Calculated properties

At the transition-state theory on HSE06-D3(BJ)//r²SCAN+rVV10 level, the reaction MoOF5* + H2 → MoHOF4* + HF on MoF5* + F* on a-HfO2 (from MoF6, 6.7 OH/nm², one O moved from the surface to Mo on relaxation) (1.19 nm² periodic slab, gas held at 10 Pa) (remark: not checked against measurements; one patch of a glass that a learned potential made; the precursor's own reaction is doubtful; with estimated vibrations) shows a Arrhenius activation energy of desorption of the gaseous product (250 °C) of 0.47 eV and a log10 of the rate constant of desorption of the gaseous product in s⁻¹ (250 °C) of 11.3.
At the transition-state theory on HSE06-D3(BJ)//r²SCAN+rVV10 level, the reaction OH* + aniline → NHPh* + H2O on a-Al2O3 with a surface OH coverage of 7.2 per nm² (1.11 nm² periodic slab, gas held at 10 Pa) (remark: not checked against measurements; one patch of a glass that a learned potential made; the slab has a lower form) shows a Arrhenius activation energy of desorption of the gaseous product (250 °C) of 0.50 eV and a log10 of the rate constant of desorption of the gaseous product in s⁻¹ (250 °C) of 10.9.
At the transition-state theory on r²SCAN+rVV10 level, the reaction N-H* + TaCl5 → N-TaCl4* + HCl on amorphous Si3N4 surface with 4.3 NH2 nm⁻² and 4.3 NH nm⁻² (1.16 nm² periodic slab, gas held at 10 Pa) (remark: not checked against measurements; its edge-sharing tetrahedra may be unusually reactive; one patch of a glass that a learned potential made; the adsorbed by-product has given its proton to another atom; the slab has a lower form) shows a Arrhenius activation energy of desorption of the gaseous product (250 °C) of 0.65 eV, a log10 of the prefactor of desorption of the gaseous product in s⁻¹ (250 °C) of 16.1 and a log10 of the rate constant of desorption of the gaseous product in s⁻¹ (250 °C) of 9.8.
According to transition-state theory on ωB97M-V//r²SCAN+rVV10, the reaction [C2H3O2]* + MoOF4 → F* + [C2H3O2]MoOF3 at a full inhibitor layer of acetic acid (bound by AcOH + OH* → C2H3O2* + H2O; 3.4 per nm²), less one molecule per cell, on a-SiO2 with a surface OH coverage of 4.1 per nm² (1.45 nm² periodic slab, gas held at 10 Pa) (remark: not checked against measurements; one patch of a glass that a learned potential made; the slab has a lower form; with estimated vibrations) has a Arrhenius activation energy of desorption of the gaseous product (400 °C) of 0.83 eV and a log10 of the rate constant of desorption of the gaseous product in s⁻¹ (400 °C) of 13.1.